Simulation summary

Within r²SCAN, interstitial Cl in amorphous In-Ga oxide (In:Ga = 1:1) (mean over sites, Fermi level at the conduction band minimum, against ½Cl2) (remark: a learned potential made the glass; not checked against measurements) is found to have an energy required to form the defect in charge state -1 of -0.57 eV. Within optB88-vdW//rev-vdW-DF2, CH3NH adsorbed on Mo/Si-terminated tetragonal MoSi2(110) (remark: the same calculation in rev-vdW-DF2 missed its lab check) is found to have a formation energy taking CH₄(g), NH₃(g) and H₂(g) as reference states of 0.00 eV. SiH2Cl adsorbed on Si-terminated Mo3Si(110) precovered with 8.9 Cl per nm² (1.35 nm² cell) was studied in optB88-vdW//rev-vdW-DF2 (remark: the same calculation in rev-vdW-DF2 missed its lab check on clean surfaces), where its formation energy taking SiH₄(g), HCl(g) and H₂(g) as reference states equals -0.06 eV and its E_ads − E_ads(clean surface), positive if weaker equals 1.87 eV. CH₂CH₂OH adsorbed on the Ru(0001) surface precovered with 4.9 × 10^14 C₂H₅/cm² (slab cell with a surface area of 1.02 nm²) was studied in optB88-vdW//rev-vdW-DF2 (remark: the same calculation in rev-vdW-DF2 missed its lab check on clean surfaces; the layer has a lower arrangement that the search missed; the search may have missed a lower arrangement of the layer), where its formation energy taking CH₄(g), H₂O(g) and H₂(g) as reference states equals 1.61 eV and its E_ads − E_ads(clean surface), positive if weaker equals 0.39 eV. Within rev-vdW-DF2, SiFI adsorbed on Ti₅Si₃(0001) exposing both Si and Ti atoms (remark: this method missed its lab check; the program warned about an electronic state) is found to have a formation energy (gas-phase reference states: HF, SiH₄, HI, H₂) of -3.88 eV. Within r²SCAN+rVV10//rev-vdW-DF2, Rh(100) with adsorbed CHCF₂ (remark: the same calculation in rev-vdW-DF2 missed its lab check) is found to have a formation energy taking CH₄(g), HF(g) and H₂(g) as reference states of 2.88 eV. W substituting for In near the a-HfO₂/a-In₃GaZn₂O₈ interface (0.7 Å into the amorphous In3GaZn2O8 from interface 2, at a site bonded to 6 O, Fermi level at the VBM of amorphous In3GaZn2O8, against bcc W and tetragonal In) was studied in r²SCAN (remark: one site in one model; not converged with the cell's size; not checked against measurements), where its formation energy of the +2 charge state equals -3.22 eV. CH₂OH* on Al-terminated D0₂₃ (tI16) ZrAl₃(110) was studied in optB88-vdW//rev-vdW-DF2 (remark: the same calculation in rev-vdW-DF2 missed its lab check), where its formation energy taking CH₄(g), H₂O(g) and H₂(g) as reference states equals 0.49 eV.